DFT results

Within ωB97X-D3(BJ), the gas-phase silyl-transfer TS leading from the reactants WF6 and SiHCl3 to the products W(SiCl3)F5 and HF (singlet path) is found to have an imaginary frequency ν‡ (absolute value) of 946 cm-1, a d(W–H) of the additional bond between the reactants of 2.01 Å, a MBO(W–H) for the additional bond between reactants 1 and 2 of 0.17 and a total Hirshfeld charge of the reactant 1 fragment of -0.08 e.
Within ωB97X-D3(BJ), the transition state for the gas-phase abstraction reaction PtCl2(CO)2 + H → PtCl(CO)2 + HCl (doublet path) is found to have an imaginary frequency ν‡ (absolute value) of 515 cm-1, a d(Pt–H) of the additional bond between the reactants of 1.64 Å, a MBO(Pt–H) for the additional bond between reactants 1 and 2 of 0.60, a total Hirshfeld charge of the reactant 1 fragment of -0.01 e and an excess of spin-up over spin-down electrons on the first reactant's atoms of 0.95.